DFT results

Ca₃Pt₂Cu₂Si₄ (Immm) / r2SCAN / net magnetization 0.00 μB per atom
Tl₂PtBrCl₃ (Amm2) / r²SCAN+rVV10 / net magnetization 0.00 μB per atom
ZrNiGa (P-62m) / r2SCAN / net magnetization 0.00 μB per atom
LiCo₃O₅ (P-1) / r²SCAN+U / net magnetization 0.00 μB per atom
AgFe3CrSe5 (Cm) / r2SCAN / net magnetization 0.00 μB per atom
FeSi-type ReSi / r2SCAN / net magnetization 0.00 μB per atom
half-Heusler CaAuBi / r²SCAN+rVV10 / net magnetization 0.00 μB per atom
KRuO₃ (R-3c) / r2SCAN / net magnetization 0.00 μB per atom
ZrVP (Pnma) / PBE / net magnetization 0.00 μB per atom
NbMo2Te5I (R3m) / r²SCAN+rVV10 / net magnetization 0.00 μB per atom
Ba2CeSnO6 (C2/m) / r2SCAN / net magnetization 0.00 μB per atom
LiSnTe₂ (R-3m) / r2SCAN / net magnetization 0.00 μB per atom